crystal  space group  case  method  remark  result
SrPt3Si2  P63/mmc  Co substituting for Pt (7-fold site), 1 in 18  DFT (PBEsol)  -  substitution energy E$_{sub}$ 1.0 eV
La$_{4}$As$_{3}$Se  P2/c, No. 13  neutral lanthanum monovacancy (VLa) (next to 4 As and 2 Se), 32-atom supercell, elemental reference states  DFT-LDA  doubtful: it includes the strain energy of another functional's geometry  formation energy 5.0 eV
RbPS3  Immm  (110) surface, 21.4 Å film  DFT-LDA  doubtful: it includes the strain energy of another functional's geometry  surface energy σ 0.1 J m⁻²
Co$_{2}$MnTa(110) slab  Fm$\bar{3}$m, No. 225  slab thickness = 4.2 Å  HISS  -  magnetic moment per atom 1.5 μ_B/atom
Cu4CrFeSi2Se8  Amm2  -  r2SCAN meta-GGA  -  density ρ 5.119 g/cc; ⟨d$_{NN}$⟩ 2.350 angstrom; lattice parameter along the a axis 7.991 angstrom; b lattice parameter 7.992 angstrom; c-axis length 10.67 angstrom; average distance from Fe to its 4 nearest neighbors 2.485 angstrom
MnZr$_{2}$Hf$_{6}$  P$\bar{6}$2m, No. 189  tantalum replacing zirconium (TaZr), 1/6 substitution  MACE-MPA-0 (machine-learned potential)  -  substitution energy E$_{sub}$ 0.0 eV
In$_{4}$Mg$_{7}$Ca$_{3}$  P$\bar{1}$, No. 2  -  DFT (PBEsol)  -  D(E) averaged from about 0.4 eV below to about 0.4 eV above E$_{F}$ 0.477 states/eV per atom
AgScLa$_{2}$(110) slab  P4mm, No. 99  slab thickness = 15.1 Å  r2SCAN meta-GGA  -  work function 2.9 eV
PdIrLa$_{2}$(010) slab  P2$_{1}$/m, No. 11  slab thickness = 8.7 Å  N12  doubtful: it includes the strain energy of another functional's geometry  surface energy σ 1.1 J m⁻²
CuRh2O4  Fd-3m  neutral Cu vacancy, 28-atom cell  WC  -  D(E) averaged from about 0.4 eV below to about 0.4 eV above E$_{F}$ 0.883 states/eV per atom; spin polarization near E$_{F}$ -12.15 %; net spin magnetisation per cell 2.324 μB; maximum atom-resolved spin moment 0.195 μB
Ga$_{2}$ZnSc$_{3}$  P4/mmm, No. 123  -  MS-B86bl  -  D(E) averaged from about 0.4 eV below to about 0.4 eV above E$_{F}$ 0.558 states/eV per atom
cubic perovskite SrSiO$_{3}$  -  niobium replacing silicon (NbSi), 1/8 substitution  optB86b-vdW  -  net spin magnetisation per cell 0.998 μB; maximum atom-resolved spin moment 0.767 μB
Ca3Mg2Ga  Cmmm  -  r²SCAN+SOC  -  D(E) averaged from about 0.4 eV below to about 0.4 eV above E$_{F}$ 0.621 states/eV per atom
AlWTa$_{2}$  P4/mmm, No. 123  neutral aluminum monovacancy (VAl), 32-atom supercell, elemental reference states  r2SCAN meta-GGA  -  formation energy 2.9 eV
BaSeAs$_{2}$O$_{8}$  C2/m, No. 12  -  BLYP+D3  -  E$_{f}$ -1.3 eV per atom
YWN2  Pnma  (001) surface, 5.2 Å film  HSE06 hybrid DFT  -  computed band-gap energy 0.0 eV